Calculated properties

HSE06 on r²SCAN geometries run on InGaZnO4 in a low-density amorphous state at 5.24 g/cm³, In atom (bonded to 5 O at 2.05 to 2.30 Å), defect-free, melt-quenched sample 8 (remark: such values missed their lab check, which had only other elements; a learned potential made the glass) finished: ¹¹⁵In NMR quadrupolar coupling parameter C_Q = -83 MHz